DFT results

r2SCAN run on I5 In4 Tl1 (#71), neutral I monovacancy (V_I) (site 1 of 3), 30-atom cell finished: mean outward shift of the defect site's first shell of neighbours = -0.300 Å, largest shift of a host atom = 0.303 Å